Calculated properties

tetragonal YC2 [I4/mmm], La substituting for Y, 1 in 8 / DFT-HSE06 / substitution energy E_sub 0.42 eV
Cd7ZnTe8 [P3m1, No. 156], Cl_Te (site 3 of 8), substitution level 1/24 / PET-OMAD-S (machine-learned potential) / substitution energy E_sub -0.21 eV
TiZn [P4/mmm, No. 123], Mn_Ti, substitution level 1/16 / DFT-PBEsol / substitution energy E_sub 0.68 eV
hexagonal Ti5Si3, Pb_Ti (8-fold site), substitution level 1/30 / DFT-PBEsol / substitution energy E_sub 4.24 eV
Mg2ZrTiN4 [P2/m, No. 10], Si_N (next to 3 Mg, 1 Ti and 2 Zr), substitution level 1/16 / PET-OMat-S (machine-learned potential) / substitution energy E_sub 6.59 eV
KLaO2 [P63/mmc, No. 194], Sr_K, substitution level 1/8 / MS1 (remark: doubtful: it includes the strain energy of another functional's geometry) / substitution energy E_sub 0.61 eV
Ag2CuSiS4 [I-4, No. 82], Sb_Si, substitution level 1/4 / BEEF-vdW / substitution energy E_sub 1.48 eV
ScZnRhO4 [Imma], Ru substituting for Rh, 1 in 4 / PET-OMat-S+D3(BJ) (machine-learned potential) / substitution energy E_sub 0.34 eV
Cu3AsSe4 [P-43m], Sb substituting for Se, 1 in 16 / DFT-r2SCAN / substitution energy E_sub 0.94 eV
Ag2Cu5Al5 [P3m1, No. 156], Au_Ag (next to 9 Ag and 3 Cu), substitution level 1/8 / MACE-MPA-0 (machine-learned potential) / substitution energy E_sub -0.24 eV
La2Pt3AgGe4 [C222], Sb substituting for Ge (site 3 of 3), 1 in 12 / DFT (LDA) (remark: doubtful: it includes the strain energy of another functional's geometry) / substitution energy E_sub -0.12 eV
IrIn6 [P4/mmm], Cd substituting for In (site 1 of 3), 1 in 24 / DFT-PBEsol / substitution energy E_sub 0.05 eV